Simulation summary

TiSi2 (Cmcm), vanadium at the Ti position, chemical-potential range limited by precipitation of the pure elements or by vacancies forming spontaneously, without other compounds as competing phases
functional: RPBE on r2SCAN geometries
remark: not checked against measurements
defect formation energy of dissolved V, Ti-rich chemical potentials, bulk V reference: 0.66 eV
defect formation energy of dissolved V, Si-rich chemical potentials, bulk V reference: -0.72 eV